Simulation summary

At the rev-vdW-DF2 on r2SCAN+rVV10 geometries level, the reaction Si-O + HCl → Si-Cl + H-O of one molecule with one Si-O bond in Si4O5N2 (amorphous) (at the bond site of the lowest-energy saddle point identified) (remark: barely checked against measurements; a learned potential made the glass; probably about 0.2 eV too low, to judge by coupled cluster on molecules) shows an activation barrier ΔE‡ referenced to the molecule's most stable precursor state at the bond of 0.54 eV. According to RPBE//r2SCAN+rVV10, the etch step F(g) → F (on its neighbour Si), with the surface's Si-Si (the named bond) parted (the first reaction of F• near the Si-Si dimer bond of (*Si)2(*SiCl)SiCl) on Si(100)-(2×1) slab fully Cl-capped at the dimers, one Cl per dimer atom (1.18 nm² surface cell) (remark: r2SCAN+rVV10 missed its lab check on barriers; a barrierless path may exist; a lower path may exist; another bond may react more easily; its electronic state is in doubt; semilocal DFT tends to lower or remove radicals' barriers; the etchant has already bound at the start; the saddle may be that of another motion) has an activation barrier relative to the initial state of 0.19 eV, an energy of the transition state relative to the isolated reactants of -2.20 eV and an overall barrier (largest rise from any state to a later one) of 0.19 eV. According to HSE06-D3(BJ)//r2SCAN+rVV10, the etch step (*N)3Si(NH2) + HCl(g) → (*N)3SiCl + NH3(g) (HCl replacing NH2) on amorphous Si3N4 with NH2 and NH surface densities of 4.3 and 4.3 nm⁻² (Si center with Si-N distances of 1.72, 1.75, 1.77 and 1.77 Å before reaction, 1.72 Å bond cleaved, 1.16 nm² simulation cell) (remark: r2SCAN+rVV10 missed its lab check on barriers; a higher saddle may lie on the way; its edge-sharing tetrahedra may be unusually reactive; one patch of a glass that a learned potential made; one site of one small amorphous model; the saddle covers only a later part of the step; the surface is metastable, as it has a lower form) has a ΔE‡ relative to the adsorbed reactants of 1.87 eV and an E(TS) − E(separated reactants) of 0.48 eV. According to rev-vdW-DF2//r2SCAN+rVV10, the reaction Fe(CO)5 → Fe(CO)4* + CO (neutral ligand's displacement) on hydroxylated (101) surface of α-cristobalite SiO2, 4.9 OH nm⁻², all single silanols (1.63 nm² surface cell) (remark: not checked against measurements) has a forward reaction barrier from the adsorbed state of 1.57 eV, an apparent activation energy (TS relative to the separated reactants) of 1.15 eV, an activation energy of the reverse reaction starting from the adsorbed products of 0.33 eV and an overall kinetic barrier for reaction and desorption (largest cumulative climb between any state and a later one) of 1.57 eV.